formula  space group  theory  remark  energy of mixing from In2Se5 and Al2Se5 in the Cc structure [meV/atom]
InAlSe$_{5}$  Cc  Hartree-Fock  doubtful: it includes the strain energy of another functional's geometry  16.17
AlIn3Se10  P1  Hartree-Fock  doubtful: it includes the strain energy of another functional's geometry  6.441